r2SCAN meta-GGA gives interstitial H in a stack of amorphous Al2O3 between Mo(110) electrodes (1.3 Å from the electrode's outer plane at interface 1, 8.9×10¹³ per cm²) (remark: one site in one model; not checked against measurements) an E$_f$ at the electrode's E$_F$ (H$_2$ molecule reference) of -0.60 eV.